Q: What does DFT (r2SCAN) give for one aluminum and one silicon atom with their lattice sites swapped in Ca3Al3SbSi2O14 [P321] (charge: 0)?
A: The site-exchange energy for two neighboring atoms is 1.09 eV.

Task: estimate the DFT (r2SCAN) result for one tin and one strontium atom with their lattice sites swapped in perovskite strontium stannate [Pnma] (charge: 0).
Answer: site-exchange energy for two neighboring atoms 4.60 eV

Q: What does DFT (r2SCAN) give for one gold and one barium atom with their lattice sites swapped in BaAu2P4 [Fddd] (charge: 0) (remark: ends as another defect, in which an exchanged atom lies far from the site that it was given)?
A: The site-exchange energy for two neighboring atoms is 3.72 eV.

Task: estimate the DFT (r2SCAN) result for one platinum and one tin atom with their lattice sites swapped in Pt2Sn3 [P6_3/mmc] (charge: 0).
Answer: site-exchange energy for two neighboring atoms 2.12 eV

Task: estimate the DFT (r2SCAN) result for one cadmium and one germanium atom with their lattice sites swapped in Nd2CdGe2 [P4/mbm] (charge: 0).
Answer: site-exchange energy for two neighboring atoms 1.62 eV

Q: What does DFT (r2SCAN) give for one niobium and one selenium atom with their lattice sites swapped in Nb2Se3 [P2_1/m] (charge: 0)?
A: The site-exchange energy for two neighboring atoms is 6.15 eV.

Q: What does DFT (r2SCAN) give for Cu and In on each other's sites in Cu17In2 [R-3m] (charge: 0)?
A: The site-exchange energy for two neighboring atoms is 0.97 eV.

Task: estimate the DFT (r2SCAN) result for one dysprosium and one manganese atom with their lattice sites swapped in Dy6Mn23 [Fm-3m] (charge: 0).
Answer: site-exchange energy for two neighboring atoms 1.50 eV

Q: What does r²SCAN+rVV10 give for one cadmium and one tin atom with their lattice sites swapped in chalcopyrite cadmium tin arsenide (charge: 0)?
A: The site-exchange energy for two neighboring atoms is 0.77 eV.

Task: estimate the DFT (r2SCAN) result for one gold and one ruthenium atom with their lattice sites swapped in Y2RuAu [P4/mmm] (charge: 0).
Answer: site-exchange energy for two neighboring atoms 0.76 eV

Q: What does DFT (r2SCAN) give for one calcium and one germanium atom with their lattice sites swapped in calcium metagermanate perovskite [Pnma] (charge: 0)?
A: The site-exchange energy for two neighboring atoms is 4.35 eV.

Q: What does DFT (r2SCAN) give for Mn and Ti on each other's sites in TiMn2Pt [P4/mmm] (charge: 0)?
A: The site-exchange energy for two neighboring atoms is 0.59 eV.

Task: estimate the DFT (r2SCAN) result for one rhodium and one ruthenium atom with their lattice sites swapped in MnRuRhSb [F-43m] (charge: 0).
Answer: site-exchange energy for two neighboring atoms -0.02 eV

Q: What does DFT (r2SCAN) give for one carbon and one chromium atom with their lattice sites swapped in cementite-type Cr3C (charge: 0) (remark: ends as another defect, in which an exchanged atom lies far from the site that it was given)?
A: The site-exchange energy for two neighboring atoms is 4.64 eV.

Task: estimate the DFT (r2SCAN) result for one aluminum and one tantalum atom with their lattice sites swapped in Ta3AlC2 [P6_3/mmc] (charge: 0).
Answer: site-exchange energy for two neighboring atoms 3.31 eV

Task: estimate the r²SCAN+U result for one nickel and one oxygen atom with their lattice sites swapped in Ni3(O2)4 [R-3] (charge: 0) (remark: ends as another defect, in which an exchanged atom lies far from the site that it was given).
Answer: site-exchange energy for two neighboring atoms 1.98 eV

Q: What does r²SCAN+rVV10 give for one nitrogen and one oxygen atom with their lattice sites swapped in C14H8Cu2N6O [C2/c] (charge: 0)?
A: The site-exchange energy for two neighboring atoms is -0.52 eV.

Task: estimate the r²SCAN+rVV10 result for Bi and Ge on each other's sites in Bi4GeTe7 [P-3m1] (charge: 0).
Answer: site-exchange energy for two neighboring atoms 0.11 eV

Q: What does DFT (r2SCAN) give for one barium and one iridium atom with their lattice sites swapped in Ba2IrO5 [Pnma] (charge: 0) (remark: ends as another defect, in which an exchanged atom lies far from the site that it was given)?
A: The site-exchange energy for two neighboring atoms is 6.31 eV.

Q: What does DFT (r2SCAN) give for Sr and Zn on each other's sites in Sr3ZnPtO6 [R-3c] (charge: 0)?
A: The site-exchange energy for two neighboring atoms is 2.26 eV.

Q: What does DFT (r2SCAN) give for La and Ni on each other's sites in La3Ni [Pnma] (charge: 0)?
A: The site-exchange energy for two neighboring atoms is 2.96 eV.

Q: What does DFT (r2SCAN) give for one beryllium and one silicon atom with their lattice sites swapped in wurtzite-derived beryllium silicon nitride (charge: 0)?
A: The site-exchange energy for two neighboring atoms is 1.82 eV.

Task: estimate the DFT (r2SCAN) result for one bismuth and one copper atom with their lattice sites swapped in bismuth copper oxyselenide [P4/nmm] (charge: 0).
Answer: site-exchange energy for two neighboring atoms 2.97 eV

Q: What does DFT (r2SCAN) give for one calcium and one silicon atom with their lattice sites swapped in rankinite (tricalcium disilicate) (charge: 0)?
A: The site-exchange energy for two neighboring atoms is 5.11 eV.

Q: What does DFT (r2SCAN) give for one germanium and one nickel atom with their lattice sites swapped in TaNiGe [Pnma] (charge: 0)?
A: The site-exchange energy for two neighboring atoms is 2.27 eV.

Task: estimate the r²SCAN+rVV10 result for one silver and one ruthenium atom with their lattice sites swapped in AgRuF7 [P2_1/c] (charge: 0).
Answer: site-exchange energy for two neighboring atoms 3.16 eV

Q: What does r²SCAN+U give for one cobalt and one iron atom with their lattice sites swapped in cubic spinel cobalt ferrite (charge: 0)?
A: The site-exchange energy for two neighboring atoms is 0.20 eV.

Q: What does DFT (r2SCAN) give for one aluminum and one nickel atom with their lattice sites swapped in YNi3Al9 [R32] (charge: 0)?
A: The site-exchange energy for two neighboring atoms is 1.99 eV.

Q: What does DFT (r2SCAN) give for one ruthenium and one yttrium atom with their lattice sites swapped in YRu2 [P6_3/mmc] (charge: 0)?
A: The site-exchange energy for two neighboring atoms is 3.15 eV.

Task: estimate the DFT (r2SCAN) result for one barium and one vanadium atom with their lattice sites swapped in Ba2VN3 [Cmce] (charge: 0).
Answer: site-exchange energy for two neighboring atoms 5.99 eV

Q: What does r²SCAN+rVV10 give for Al and Y on each other's sites in YAlC [Cmcm] (charge: 0)?
A: The site-exchange energy for two neighboring atoms is 3.94 eV.

Q: What does r²SCAN+rVV10 give for In and Sb on each other's sites in wurtzite InSb [P63mc] (charge: 0)?
A: The site-exchange energy for two neighboring atoms is 1.79 eV.